Calculated properties

CaCo2BP (I4mm), (100) surface, 5.4 Å film by DFT-HSE06 (remark: doubtful: it includes the strain energy of another functional's geometry) → surface energy 1.99 J/m²
Rb2AsP2 (Fmmm), neutral As on the P site, 50-atom simulation cell, with respect to the elemental phases by DFT-HSE06 (remark: doubtful: it includes the strain energy of another functional's geometry) → formation energy 0.02 eV
Ta5V2C7 (R-3m), N substituting for C (site 3 of 4), 14.3% N by PBEsol+DMFT → largest lasting moment of a d shell in the paramagnet 0.441 μB, largest instantaneous moment of a d shell 1.854 μB
Cu2ZnSiSSe3 (Cm), (010) surface, 15.4 Å film by HSEsol → ionization energy 6.07 eV
LiIr2AgO6 (R3) by DFT (LDA) → density of states within about 0.4 eV of the Fermi level 0.644 states/eV per atom
Hf2VS2Se4 (Cm) by r2SCAN+D3(BJ) → mean spacing of the layers 6.062 Å
BiSbAs2 (Pm), neutral Sb on the Bi site, simulation box of 32 atoms by DFT-HSE06 → density of states within about 0.4 eV of the Fermi level 0.103 states/eV per atom
Rh6PtGa (C2/m), neutral Ga vacancy, simulation box of 32 atoms by DFT-r2SCAN → mean outward shift of the defect site's first shell of neighbours -0.038 Å, largest shift of a host atom 0.052 Å
VAu7Cu8 (I4/mmm), middle impurity pair by HISS → density of states within about 0.4 eV of the Fermi level 0.234 states/eV per atom, spin polarisation near the Fermi level -4.08 %, largest spin moment on one atom 2.578 μB
MgYPd2(110) (P4/mmm), 4.8 Å slab by DFT-r2SCAN → work function 3.37 eV
Si4C3Ge (Pmn2_1) by MS-PBEl → density of states within about 0.4 eV of the Fermi level 0.113 states/eV per atom
Cs3GaF6 (R-3) by DFT (LDA) → theoretical band gap 5.65 eV
MoFe4Pt (F-43m), neutral Fe-on-Pt antisite, 24-atom cell by DFT-PBEsol (remark: doubtful) → density of states within about 0.4 eV of the Fermi level 0.871 states/eV per atom, spin polarisation near the Fermi level -9.72 %, net spin moment of the cell 26.15 μB, largest spin moment on one atom 2.591 μB
CuAu-type NbIr, Bi substituting for Ir, 1 of 16 replaced by DFT-PBEsol → density of states within about 0.4 eV of the Fermi level 0.734 states/eV per atom
Fe3Ir, (100) film, about 8 Å thick ({0001} on the underlying hexagonal axes), with Mn for the outermost Fe by DFT-HSE06 → theoretical band gap 0.00 eV
V2CoAl (I4/mmm), neutral vanadium vacancy (next to 5 Al, 4 Co and 5 V), simulation box of 32 atoms by EV93 (remark: doubtful) → net spin moment of the cell 4.914 μB
Ce3FeAlS7 (P6_3), neutral S vacancy (site 1 of 3), simulation box of 24 atoms by DFT (LDA) → density of states within about 0.4 eV of the Fermi level 2.490 states/eV per atom, spin polarisation near the Fermi level 51.94 %, net spin moment of the cell 7.88 μB, largest spin moment on one atom 1.952 μB
Sr2CaO3 (P-3m1) by DFT-HSE06 → formation energy -2.82 eV per atom
Co13Pt3 (P-6m2), Fe substituting for Pt (site 1 of 2), 1 in 9 by DFT-PBEsol → lattice constant a 5.065 Å, lattice constant c 8.155 Å, mean distance from the doped site to its 12 nearest neighbours 2.512 Å, change in volume per atom -0.756 %
LaCoIrGe2(100) (I-4m2), 8.2 Å slab by DFT-r2SCAN → work function 4.04 eV
Hf16Zr4C15N (Cm) by DFT-HSE06 → density of states within about 0.4 eV of the Fermi level 0.234 states/eV per atom
TlSe-type In0.5Ga0.5Te, vanadium substituting for Ga, 1 of 8 replaced by SCAN+rVV10 → net spin moment of the cell 1.926 μB, largest spin moment on one atom 2.056 μB
Sr3GeO(100) (Pnma), 7.1 Å slab by HISS+SOC → ionization energy 2.01 eV
CuSn2, slab model of the (001) surface, thickness ~12 Å, In replacing the outermost Sn atoms by DFT-r2SCAN → work function 4.32 eV